crystal  symmetry  case  method  electron affinity [eV]
Ca2ZrSnS6  P21/c  (010) surface, 14.0 Å film  PBE0@PBE  4.6
cubic CsBH4  F-43m  (001) surface, 3.6 Å thick film  LDA  1.3